| Compound | Space group | System | Method | Remark | Result |
|---|---|---|---|---|---|
| NaCd2InS4 | I-42m | - | DFT-LDA | doubtful: it includes the strain energy of another functional's geometry | formation enthalpy -0.79 eV atom⁻¹ |
| HfZr2Cr2N5(100) surface | C2/m | 10.4 Å thick layer | HSE | doubtful | workfunction 3.04 eV |
| Mg3BN3 | P63/mmc | Ta substituting for Mg (3-fold site), 1 in 24 | BEEF-vdW | doubtful: the moment doesn't fit the electron count, so bands are partly filled on this k-mesh | M_tot per cell 2.002 μ_B; largest on-site spin moment 0.977 μ_B |
| InAlAsSb(110) surface | Pmn21 | 15.0 Å thick layer | DFT-LDA | - | EA 4.16 eV |
| Ti5GaSi2 | I4/mcm | neutral missing titanium atom (V_Ti) (11-fold site), supercell of 32 atoms | GGA-PBEsol | - | electronic DOS in a window of about ±0.4 eV centered on the Fermi energy 1.089 states/eV per atom |
| CdZnSSe | P-4m2 | P substituting for S, 1 in 8 | HSE | doubtful: it includes the strain energy of another functional's geometry | substitutional energy 2.76 eV |
| ScZn2 | P63/mmc | neutral missing scandium atom (V_Sc), supercell of 36 atoms | HSE | - | electronic DOS in a window of about ±0.4 eV centered on the Fermi energy 0.513 states/eV per atom |
| ordered GeSe0.75Te0.25 | Pm | neutral antisite selenium on the tellurium sublattice (Se_Te), 32-atom supercell, referenced to the pure elements | r2SCAN+rVV10 | - | defect formation energy -0.49 eV |
| FeCoZn | - | slab cut parallel to the (110) plane, with a thickness of about 10 Å | GGA-PBEsol | - | length of lattice vector a 4.043 Å; cell length b 8.443 Å; nearest-neighbor distance averaged over all atoms 2.361 Å; distance between the outermost atomic planes 8.425 Å |
| RbKAg2Te2 | P-3m1 | - | GGA-PBEsol | - | minimum optical phonon frequency ω_min at the Γ point (imaginary modes negative) 36.02 cm-1 |
| Ca5Ag4Zn(101) surface | P4/mmm | 3.6 Å thick layer | HSE | - | electronic DOS in a window of about ±0.2 eV centered on the Fermi energy 0.512 states/eV per atom |
| RbZn2BO3Br2 | R32 | mercury incorporated on the zinc sublattice (Hg_Zn), substitution level 1/8 | DFT-LDA | doubtful: it includes the strain energy of another functional's geometry | substitutional energy 2.34 eV |
| Li12Cu3Se2Br13 | Cm | far pair | r²SCAN | doubtful: the moment doesn't fit the electron count, so bands are partly filled on this k-mesh | theoretical width of the largest electronic gap close to EF 2.609 eV; theoretical energy gap between occupied and unoccupied states 0.000 eV |
| A15 V3Ir | Pm-3n | Sb substituting for Ir, 1 in 8 | r²SCAN | - | length of lattice vector a 4.776 Å; average distance from the dopant site to its 12 nearest neighbors 2.724 Å; volumetric strain based on volume per atom 1.246 % |
| La3Ir2PtSn3 | P-62m | - | r²SCAN | - | formation enthalpy -0.96 eV atom⁻¹ |
| Mg3Pt2PdGa3(10-10) surface | P-62m | 6.0 Å thick layer | HSEsol | doubtful | workfunction 3.91 eV |